Task: estimate the rigid-ion Morse (force field) result for Ti2SiO6 (C2, monoclinic).
Answer: mixing energy relative to SiO2 and TiO2 in the P3221 structure 15.91 meV atom⁻¹